Computed values

Formula; Space group; System; Functional; Remark; Result
LaMg3Bi3; R-3; conduction-band electrons; r2SCAN + SOC; The undoped crystal's own electrons and holes change the coefficient by 10 μV/K or more up to 10¹⁹ per cm³ at 600 K and up to 10¹⁹ at 900 K, and the second set's often at heavier doping and lower temperature too. Those values, of which some even have their sign reversed, hang on the gap, and on giving electrons and holes the same relaxation time. r2SCAN usually makes a gap too narrow. HSE06 gives these bands a gap of 0.48 eV; "maximum power factor per unit relaxation time (PF/τ) at room temperature 27 ×10¹⁰ W/(m K² s); maximum power factor per unit relaxation time (PF/τ) at 600 K 41 ×10¹⁰ W/(m K² s); maximum power factor per unit relaxation time (PF/τ) at 900 K 52 ×10¹⁰ W/(m K² s)"
SrMgO2; Pnma; conduction-band electrons; r2SCAN + SOC; -; "maximum power factor per unit relaxation time (PF/τ) at room temperature 2.6 ×10¹⁰ W/(m K² s); maximum power factor per unit relaxation time (PF/τ) at 600 K 7.1 ×10¹⁰ W/(m K² s); maximum power factor per unit relaxation time (PF/τ) at 900 K 13 ×10¹⁰ W/(m K² s)"
CuAlTeSe; Cc; conduction-band electrons; r2SCAN + SOC; -; "maximum power factor per unit relaxation time (PF/τ) at room temperature 12 ×10¹⁰ W/(m K² s); maximum power factor per unit relaxation time (PF/τ) at 600 K 45 ×10¹⁰ W/(m K² s); maximum power factor per unit relaxation time (PF/τ) at 900 K 83 ×10¹⁰ W/(m K² s)"
SrHgO2; R-3m; conduction-band electrons; r2SCAN + SOC; -; "maximum power factor per unit relaxation time (PF/τ) at room temperature 15 ×10¹⁰ W/(m K² s); maximum power factor per unit relaxation time (PF/τ) at 600 K 42 ×10¹⁰ W/(m K² s); maximum power factor per unit relaxation time (PF/τ) at 900 K 64 ×10¹⁰ W/(m K² s)"
Ti2GeO6; Ibam; hole carriers; r2SCAN + SOC; The holes are so heavy that they may hop rather than move in bands, which the calculation assumes; "maximum power factor per unit relaxation time (PF/τ) at room temperature 12 ×10¹⁰ W/(m K² s); maximum power factor per unit relaxation time (PF/τ) at 600 K 15 ×10¹⁰ W/(m K² s); maximum power factor per unit relaxation time (PF/τ) at 900 K 15 ×10¹⁰ W/(m K² s)"
Cu2ZnGeSe2S2; Fmm2; conduction-band electrons; HSE06 + SOC; -; "maximum PF/τ at room temperature with a Seebeck coefficient of at least 100 μV/K in magnitude 1.9 ×10¹⁰ W/(m K² s); maximum PF/τ at 600 K with a Seebeck coefficient of at least 100 μV/K in magnitude 13 ×10¹⁰ W/(m K² s)"
Ca6GeO8; Fm-3m; hole carriers; r2SCAN + SOC; -; "maximum power factor per unit relaxation time (PF/τ) at room temperature 37 ×10¹⁰ W/(m K² s); maximum power factor per unit relaxation time (PF/τ) at 600 K 55 ×10¹⁰ W/(m K² s); maximum power factor per unit relaxation time (PF/τ) at 900 K 55 ×10¹⁰ W/(m K² s)"
Rb2SiF6 (rubidium hexafluorosilicate); Fm-3m; conduction-band electrons; HSE06 + SOC; -; "maximum power factor per unit relaxation time (PF/τ) at room temperature 3.1 ×10¹⁰ W/(m K² s); maximum power factor per unit relaxation time (PF/τ) at 600 K 8.5 ×10¹⁰ W/(m K² s); maximum power factor per unit relaxation time (PF/τ) at 900 K 16 ×10¹⁰ W/(m K² s)"